Simulation summary

CsAgO2 (space group Pmmm, no. 47) / r2SCAN0 / calculated band-gap energy: 3.09 eV